Computed values

Crystal & Symmetry & Case & Functional & Remark & Result \\
\hline
CuUBa$_{2}$O$_{6}$ & No. 87 & H-on-O substitution (4-fold site), 1 in 18 & HSE06 & - & theoretical energy of the lowest unoccupied state relative to the highest occupied state 0.650 eV; total spin magnetic moment of the cell 2 μB; highest spin moment of any atom 0.731 μB \\
HgCu$_{2}$SiSe$_{4}$ & No. 31 & Nb-on-Si substitution, 1 in 4 & HSE06 & - & theoretical energy of the lowest unoccupied state relative to the highest occupied state 0.688 eV; total spin magnetic moment of the cell 1 μB; highest spin moment of any atom 0.664 μB \\
Ni$_{4}$MgO$_{8}$ & No. 166 & Se-on-O substitution (3-fold site), 1 in 16 & vdW-DF2 & not the ground state & theoretical energy of the lowest unoccupied state relative to the highest occupied state 0.000 eV \\
Cd4SSe2Te & Amm2 & In substituting for Cd (next to 2 S and 2 Se), 25% In & r2SCAN & - & theoretical energy of the lowest unoccupied state relative to the highest occupied state 0.000 eV \\
ordered Ga$_{0.125}$Al$_{0.875}$N & No. 38 & neutral N monovacancy (site 1 of 6), 48-atom cell & DD-r2SCANH & - & theoretical energy of the lowest unoccupied state relative to the highest occupied state 2.318 eV; total spin magnetic moment of the cell 1 μB; highest spin moment of any atom 0.092 μB \\
BiCu$_{2}$LaO$_{2}$Se$_{2}$ & No. 99 & As-on-Se substitution (site 2 of 2), 1 in 8 & B1WC & - & theoretical energy of the lowest unoccupied state relative to the highest occupied state 0.000 eV; highest spin moment of any atom 0.122 μB \\
GaInCuAgTe$_{4}$ & No. 82 & Hg-on-Ga substitution, 12.5% Hg & LDA & - & theoretical energy of the lowest unoccupied state relative to the highest occupied state 0.000 eV \\
VMnMgP$_{2}$O$_{8}$F$_{2}$ & No. 2 & neutral O monovacancy (site 3 of 4), 30-atom cell & vdW-DF-cx & - & theoretical energy of the lowest unoccupied state relative to the highest occupied state 0.000 eV \\